DFT results

Ba2Ti2SiO8 [Cm] by HSE => calculated band-gap energy 5.62 eV
Hg2AlF5·2H2O [No. 108] by r²SCAN+rVV10 => magnetization M 0.00 μB per atom